crystal & symmetry & system & functional & M_tot per cell [Bohr magnetons] & largest local magnetic moment (spin contribution) [Bohr magnetons] \\
\hline
CaSeO₃ (calcium selenite) & P2₁/c, monoclinic & P on the O site (site 2 of 3), substituted fraction x = 1/24 & SOGGA & 1 & 0.329 \\
AsS₂ & P2₁, monoclinic & Fe on the S site (site 4 of 8), substituted fraction x = 1/16 & optB88-vdW & 2 & 2.081 \\
Rb2Ag2ZrSe2Te2 & C2 & neutral Se-on-Ag antisite (site 2 of 2), 36-atom cell & r2SCAN+rVV10 & 1 & 0.142 \\
D019 Co₃W & P6₃/mmc, hexagonal & Bi on the Co site, substituted fraction x = 1/18 & HISS & 29.9 & 1.943 \\